| Compound | Space group | Functional | Remark | Net moment [μB/atom] |
|---|---|---|---|---|
| YCoAl4 | Cmcm | DFT (r2SCAN) | - | 0.0 |
| HgVTe2 | P63/mmc | DFT (r2SCAN) | - | 0.0 |
| Mn5SiO12 | Cmmm | DFT (r2SCAN) | - | 0.0 |
| BaSn2AsN | Pna21 | DFT (r2SCAN) | - | 0.0 |
| Ba6CeO8 | Fm-3m | hybrid DFT (HSE06) | - | 0.0 |
| ScRe2C2 | P-3m1 | DFT (r2SCAN) | - | 0.0 |
| VFeP | Pnma | DFT (r2SCAN) | - | 0.0 |
| Ba2CaY2C3 | C2/m | DFT (r2SCAN) | - | 0.0 |
| ZnNbF6 | P21/c | r²SCAN+rVV10 | - | 0.0 |
| Au4PCl | P-1 | r²SCAN+rVV10 | - | 0.0 |
| Ga5C4 | P21 | DFT (r2SCAN) | - | 0.0 |
| K2Ni2(PO4)3 | P212121 | DFT (r2SCAN) | the magnetic order is undecided | 0.0 |
| Li2V3O5 | C2/m | r²SCAN+U | - | 0.0 |
| HfGe3 | I4/mmm | DFT (r2SCAN) | - | 0.0 |
| BaGe2NbN5 | R3m | DFT (r2SCAN) | - | 0.0 |
| Fe2RuPd | Fm-3m | DFT (r2SCAN) | - | 0.0 |